DFT results

TlMo₃Te₃ in P6₃/m by DFT-r2SCAN => net magnetic moment 0.00 μB per atom
Cs₃CdBr₅ in I4/mcm by DFT-r2SCAN => electronic permittivity by r2SCAN 2.90
SrAg6O8 in Fm-3m by r2SCANh => formation energy -0.44 eV per atom
GaSiBr₃ in P2₁/m by DFT-HSE06 => computed least direct gap 1.55 eV
RbLuS₂ in R3̄m by G₀W₀@r2SCAN (with r2SCAN's spin-orbit coupling added) => computed least direct gap by G0W0 with spin-orbit coupling 4.90 eV, computed excess of the least direct gap over the band gap by G0W0 with spin-orbit coupling 0.93 eV
KAgFe₂O₄ in P3̄m1 by r2SCAN+U => largest atomic moment 4.02 μB, magnetisation 0.00 T, lead of parallel spins over the best other order -2 meV per magnetic atom
UNb3B6 in R3m by DFT-PBE => density 8.89 g/cm³, energy above competing phases 57 meV/atom, cohesive energy 7.16 eV/atom, states at Fermi level 0.48 per eV per atom
La₂CI₂ in R3̄m by r2SCAN+rVV10 => formation energy -1.10 eV per atom